Simulation summary

compound  symmetry  system  method  result
hexagonal AlN  P63mc  PKA on the N sublattice, wurtzite structure, bonded to 4 Al, 192-atom cell at 0 K, kicked along [-0.37 1 -0.63 0.32], 20° from pointing at a bonded neighbour, on a line that passes 0.7 Å from the Al atom 1.8 Å ahead, one trajectory after a recoil of 39.1 eV  r2SCAN molecular dynamics  PKA displacement at t = 26.28 fs 2.64 angstrom; PKA displacement at t = 38.49 fs 2.65 angstrom; PKA displacement at t = 58.23 fs 2.44 angstrom; PKA displacement at t = 88.74 fs 2.11 angstrom; PKA displacement at t = 129.55 fs 2.10 angstrom; PKA displacement at t = 196.36 fs 3.02 angstrom
C  Fd-3m  recoiling C atom, bonded to 4 C, 184-atom cell at 0 K, kicked along [0.69 1 -0.38], 54° from pointing at a bonded neighbour, on a line that passes 0.8 Å from the C atom 4.3 Å ahead, one trajectory after a recoil of 46.9 eV  r2SCAN molecular dynamics  PKA displacement at t = 2.46 fs 0.66 angstrom; PKA displacement at t = 3.31 fs 0.87 angstrom; PKA displacement at t = 5.11 fs 1.28 angstrom; PKA displacement at t = 7.08 fs 1.69 angstrom; PKA displacement at t = 10.61 fs 2.24 angstrom; PKA displacement at t = 16.54 fs 2.83 angstrom
hexagonal GaN  P63mc  PKA on the Ga sublattice, wurtzite structure, bonded to 4 N, 192-atom cell at 0 K, kicked about 3° off the line of one of its bonds, away from that neighbour, 67° from pointing at a bonded neighbour, 72° from the c axis, on a line that passes 1.3 Å from the Ga atom 4.3 Å ahead, one trajectory after a recoil of 24.8 eV  r2SCAN molecular dynamics  PKA displacement at t = 57.14 fs 3.15 angstrom; PKA displacement at t = 88.72 fs 3.39 angstrom; PKA displacement at t = 130.83 fs 3.39 angstrom; PKA displacement at t = 193.98 fs 3.61 angstrom; PKA displacement at t = 292.22 fs 3.87 angstrom; PKA displacement at t = 436.08 fs 4.17 angstrom
cubic GaAs  F-43m  PKA on the As sublattice, bonded to 4 Ga, 144-atom cell at 0 K, kicked along [-0.2 -1 -0.57], 29° from pointing at a bonded neighbour, on a line that passes 1.2 Å from the Ga atom 2.1 Å ahead, one trajectory after a recoil of 22.6 eV  r2SCAN molecular dynamics  PKA displacement at t = 59.73 fs 2.85 angstrom; PKA displacement at t = 89.58 fs 3.08 angstrom; PKA displacement at t = 133.91 fs 3.08 angstrom; PKA displacement at t = 201.41 fs 3.23 angstrom; PKA displacement at t = 306.41 fs 3.38 angstrom; PKA displacement at t = 454.83 fs 2.60 angstrom
Al2O3  -  PKA on the O sublattice, corundum structure, bonded to 4 Al, 190-atom cell at 0 K, kicked about 3° off the line of one of its bonds, away from that neighbour, 45° from pointing at a bonded neighbour, 60° from the c axis, on a line that passes 1.0 Å from the O atom 4.5 Å ahead, one trajectory after a recoil of 35.7 eV  r2SCAN molecular dynamics  PKA displacement at t = 314.44 fs 4.93 angstrom
SiC  F-43m  recoiling C atom, bonded to 4 Si, 184-atom cell at 0 K, kicked along [0.32 -0.48 1], 26° from pointing at a bonded neighbour, on a line that passes 0.8 Å from the Si atom 1.7 Å ahead, one trajectory after a recoil of 39.1 eV  r2SCAN molecular dynamics  PKA displacement at t = 24.53 fs 3.21 angstrom; PKA displacement at t = 36.09 fs 4.01 angstrom; PKA displacement at t = 53.63 fs 4.57 angstrom; PKA displacement at t = 81.19 fs 4.69 angstrom; PKA displacement at t = 121.27 fs 4.49 angstrom; PKA displacement at t = 182.28 fs 4.66 angstrom
Si  Fd-3m  recoiling Si atom, bonded to 4 Si, 144-atom cell at 0 K, kicked about 3° off [-1-1-1], 69° from pointing at a bonded neighbour, on a line that passes 2.0 Å from the Si atom 4.0 Å ahead, one trajectory after a recoil of 10.9 eV  r2SCAN molecular dynamics  PKA displacement at t = 3.92 fs 0.34 angstrom; PKA displacement at t = 5.26 fs 0.45 angstrom; PKA displacement at t = 8 fs 0.67 angstrom; PKA displacement at t = 10.84 fs 0.89 angstrom; PKA displacement at t = 16.87 fs 1.34 angstrom; PKA displacement at t = 25.13 fs 1.89 angstrom
SiO2  -  PKA on the Si sublattice, α-quartz structure, bonded to 4 O, 180-atom cell at 0 K, kicked along [-0.76 1 -0.24 0.7], 9° from pointing at a bonded neighbour, on a line that passes 0.2 Å from the O atom 1.6 Å ahead, one trajectory after a recoil of 29.7 eV  r2SCAN molecular dynamics  PKA displacement at t = 37.07 fs 0.79 angstrom; PKA displacement at t = 56.87 fs 0.75 angstrom; PKA displacement at t = 82.84 fs 0.51 angstrom; PKA displacement at t = 123.93 fs 0.46 angstrom; PKA displacement at t = 185.37 fs 1.07 angstrom; PKA displacement at t = 278.12 fs 0.63 angstrom